crystal; system; theory; remark; result
the second transition state in the aqueous cleavage of the In-N bond of [In(OH)3-NH2]⁻ (a cluster model of InN in an alkali) by HF with H3O⁺; "3 further explicit waters, etchant at 1 mol/L, its parts already together, a path on which the metal first binds the new group; at this point: In-N breaks"; B3LYP-D4/C-PCM; -; "In-N distance (bond to the leaving group) 3.118 Å; magnitude of the imaginary frequency 123 cm-1"
TS2 (In–N bond cleavage, InN model cluster In(OH)₂(H₂O)-NHIn(OH)₂(H₂O), aqueous HF + H₃O⁺ etchant); "3 further explicit waters, etchant at 1 mol/L, its parts already together, a path on which the metal first binds the new group; at this point: In-N breaks and H transfer"; B3LYP-D4/C-PCM; -; "In-N distance (bond to the leaving group) 2.980 Å; magnitude of the imaginary frequency 153 cm-1"
gaseous In(NMe2)3⁻; doublet, anion of: tris(dimethylamido)indium; ωB97X-D3(BJ); -; "In-N distance (center to ligand) 2.128 Å; N-In-N angle 105 degrees"
TS1 structure for attack of HCl on InCl₂(H₂O)-NH₂ (a molecular model of InN) leading to In–N cleavage in water; "3 further explicit waters, etchant at 1 mol/L, its parts already together, a path on which the metal first binds the new group; at this point: In-Cl forms"; B3LYP-D4/C-PCM; -; "In-N distance (bond to the leaving group) 2.202 Å; magnitude of the imaginary frequency 54 cm-1; In-Cl distance (forming bond) 3.422 Å; angle between the forming bond and the bond to the leaving group 66 degrees"
the intermediate in the aqueous cleavage of the In-N bond of In(OH)2(H2O)-NH2 (a cluster model of InN) by HF; "3 further explicit waters, etchant at 1 mol/L, a path on which the metal first binds the new group; at this point: with the bond whole and a new group other than water on the metal"; B3LYP-D4/C-PCM; -; "In-N distance (bond to the leaving group) 2.281 Å; In-F distance (new bond) 2.095 Å; angle between the new bond and the bond to the leaving group 97 degrees"
transition state in the aqueous cleavage of the In-N bond of In(OH)F(H2O)-NHIn(OH)2(H2O) (a cluster model of InN) by OH⁻; "3 further explicit waters, etchant at 1 mol/L, hydrolysis; at this point: In-N breaks"; B3LYP-D4/C-PCM; -; "In-N distance (bond to the leaving group) 3.145 Å; magnitude of the imaginary frequency 108 cm-1"
first TS on the In–N cleavage pathway for attack of HF together with H₃O⁺ on the InN model cluster In(OH)₂(H₂O)-NHIn(OH)₂(H₂O) in water; "3 further explicit waters, etchant at 1 mol/L, its parts already together, a path on which the metal first binds the new group; at this point: In-F forms"; B3LYP-D4/C-PCM; -; "In-N distance (bond to the leaving group) 2.203 Å; magnitude of the imaginary frequency 92 cm-1; In-F distance (forming bond) 2.845 Å; angle between the forming bond and the bond to the leaving group 82 degrees"
gaseous In(NCO)2; name: bis(isocyanato)indium; ωB97X-D3(BJ); -; "In-N distance (center to ligand) 2.046 Å; N-In-N angle 112 degrees"
the second transition state in the aqueous cleavage of the In-N bond of [In(OH)3-NH2]⁻ (a cluster model of InN in an alkali) by HCl; "3 further explicit waters, etchant at 1 mol/L, its parts already together, a path on which the metal first binds the new group; at this point: In-N breaks"; B3LYP-D4/C-PCM; -; "In-N distance (bond to the leaving group) 3.135 Å; magnitude of the imaginary frequency 126 cm-1"
the first transition state in the aqueous cleavage of the In-N bond of In(OH)F(H2O)-NHIn(OH)2(H2O) (a cluster model of InN) by F⁻; "3 further explicit waters, etchant at 1 mol/L, a path on which the metal first binds the new group; at this point: In-F forms"; B3LYP-D4/C-PCM; -; "In-N distance (bond to the leaving group) 2.194 Å; magnitude of the imaginary frequency 110 cm-1; In-F distance (forming bond) 2.747 Å; angle between the forming bond and the bond to the leaving group 144 degrees"
the second intermediate in the aqueous cleavage of the In-N bond of In(OH)2(H2O)-NHIn(OH)2(H2O) (a cluster model of InN) by HF2⁻; "3 further explicit waters, etchant at 1 mol/L, a path on which the metal first binds the new group; at this point: with the bond whole and a new group other than water on the metal"; B3LYP-D4/C-PCM; -; In-N distance (bond to the leaving group) 2.217 Å
the intermediate in the aqueous cleavage of the In-N bond of In(OH)F(H2O)-NHIn(OH)2(H2O) (a cluster model of InN) by HF; "3 further explicit waters, etchant at 1 mol/L, a path on which the metal first binds the new group; at this point: with the bond whole and a new group other than water on the metal"; B3LYP-D4/C-PCM; -; In-N distance (bond to the leaving group) 2.202 Å
the second transition state in the aqueous cleavage of the In-N bond of In(OH)2(H2O)-NH2 (a cluster model of InN) by HBr; "3 further explicit waters, etchant at 1 mol/L, its parts already together, a path on which the metal first binds the new group; at this point: In-N breaks"; B3LYP-D4/C-PCM; -; "In-N distance (bond to the leaving group) 3.148 Å; magnitude of the imaginary frequency 110 cm-1"
first activated complex in the rupture of the In-N bond of the InN model cluster In(OH)₂(H₂O)-NHIn(OH)₂(H₂O) by the F⁻ anion in aqueous medium; "3 further explicit waters, etchant at 1 mol/L, a path on which the metal first binds the new group; at this point: In-F forms"; B3LYP-D4/C-PCM; -; "In-N distance (bond to the leaving group) 2.150 Å; magnitude of the imaginary frequency 82 cm-1; In-F distance (forming bond) 3.011 Å; angle between the forming bond and the bond to the leaving group 79 degrees"
the transition state in the aqueous cleavage of the In-N bond of [In(OH)3-NH2]⁻ (a cluster model of InN in an alkali) by water; "3 further explicit waters, in pure water, hydrolysis; at this point: In-N breaks"; B3LYP-D4/C-PCM; -; "In-N distance (bond to the leaving group) 3.148 Å; magnitude of the imaginary frequency 119 cm-1"
transition state in the aqueous cleavage of the In-N bond of In(OH)2(H2O)-NHIn(OH)2(H2O) (a cluster model of InN) by water; "3 further explicit waters, in pure water, hydrolysis; at this point: In-N breaks"; B3LYP-D4/C-PCM; -; "In-N distance (bond to the leaving group) 3.226 Å; magnitude of the imaginary frequency 111 cm-1"
intermediate in the aqueous cleavage of the In-N bond of [In(OH)3-NH2]⁻ (a cluster model of InN in an alkali) by F⁻; "3 further explicit waters, etchant at 1 mol/L, a path on which the metal first binds the new group; at this point: with the bond whole and a new group other than water on the metal"; B3LYP-D4/C-PCM; continuum solvation is poor at so high a charge; "In-N distance (bond to the leaving group) 2.329 Å; In-F distance (new bond) 2.240 Å; angle between the new bond and the bond to the leaving group 82 degrees"
first transition state in the aqueous oxidation of the In-N bond of In(OH)2(H2O)-NH2 (a cluster model of InN) by H2O2; "3 further explicit waters, etchant at 1 mol/L, multistep oxidation; at this point: In-O forms"; B3LYP-D4/C-PCM; -; "In-N distance (bond to the leaving group) 2.219 Å; magnitude of the imaginary frequency 79 cm-1; In-O distance (forming bond) 3.235 Å; angle between the forming bond and the bond to the leaving group 65 degrees"
gaseous [In(NEtMe)]2; -; PBE0-D3(BJ); -; "In-N distance (centre to ligand) 2.355 Å; intrinsic atomic orbital charge on the central In 0.34 e; Bader charge on the central In 0.62 e; distance between the two central atoms 3.631 Å"
the first transition state in the aqueous cleavage of the In-N bond of [In(OH)3-NH2]⁻ (a cluster model of InN in an alkali) by HF2⁻; "3 further explicit waters, etchant at 1 mol/L, a path on which the metal first binds the new group; at this point: In-F forms"; B3LYP-D4/C-PCM; continuum solvation is poor at so high a charge; "In-N distance (bond to the leaving group) 2.204 Å; magnitude of the imaginary frequency 85 cm-1; In-F distance (forming bond) 2.922 Å; angle between the forming bond and the bond to the leaving group 74 degrees"